Computed values

Within r2SCAN meta-GGA, Ta4W4CuRu in Cmmm is found to have a mean distance from Cu to its 8 nearest neighbours of 2.736 Å.

Within r2SCAN meta-GGA, Ti₆Cu₂RuZn₃ in No. 65 is found to have a mean distance from Cu to its 8 nearest neighbours of 2.653 Å.

Within DFT (PBEsol), Sc₃Zr₃Ru₃Cu₂Pt in No. 44 is found to have a mean distance from Cu to its 8 nearest neighbours of 2.781 Å.

Ba₈CuAu₃ in No. 12 was studied in r2SCAN meta-GGA, where its mean distance from Cu to its 8 nearest neighbours equals 3.413 Å and its mean distance from Au to its 8 nearest neighbours equals 3.420 Å.